AlN(11$\bar{2}$0) clean surface, reaction SiH4(g) → SiH3* + H* (dissociative adsorption; SiH3 goes to the N atom and H to the Al atom) at two bonded surface atoms (bare Al and bare N), A = 1.07 nm² per surface cell | r2SCAN+rVV10 | d(Si–N) at the TS (bond formed): 1.90 angstrom | d(H–Al) at the TS (bond formed): 2.92 angstrom | d(Si–H) at the TS (bond cleaved): 1.51 angstrom | lower bound on the imaginary frequency of the transition state: 269 cm^-1